First-principles data

rhombohedral Sb2Se3 (R-3m, rhombohedral), 2D sheet, number of layers: 1 | r2SCAN+D3(BJ) | cleaving energy 0.33 J m⁻²
InGa2Al2As5 (Imm2, orthorhombic) | DFT (LDA) | wavenumber of the lowest-lying optical phonon at the Brillouin zone centre (negative if imaginary) 50.38 cm^-1
HfTi2N3 (P-3m1), Se substituting for N (next to 3 Hf and 3 Ti), 1 in 12 | SevenNet-0 (machine-learned potential) | ΔE_sub 4.38 eV
anti-ThCr2Si2-type La2BiO2(100) surface, 6.1 Å thick layer | DFT-r2SCAN (remark: doubtful: it includes the strain energy of another functional's geometry) | surface energy per unit area 0.84 J m⁻²
ScZnAlO4 (R3m, rhombohedral), neutral missing oxygen atom (VO) (next to 3 Sc and 1 Zn), biaxial ε∥ = -3%, (0001) plane in the ordered lattice's basis, cell size 28 atoms, μi at pure-element values | SevenNet-0 (machine-learned potential) | formation energy 5.99 eV
In5As2Sb3(100) surface (I-4m2, tetragonal), 4.6 Å thick layer | LAK (remark: doubtful: it includes the strain energy of another functional's geometry) | surface energy per unit area 0.39 J m⁻²
B2NAs(010) surface (C2/m, monoclinic), 5.2 Å thick layer | r2SCAN+rVV10 | VBM depth below vacuum 5.47 eV
SiGe5N8 (Pm, monoclinic) | DFT-r2SCAN | unit-cell parameter a 7.965 Å | unit-cell edge length b 3.052 Å | lattice parameter c 7.980 Å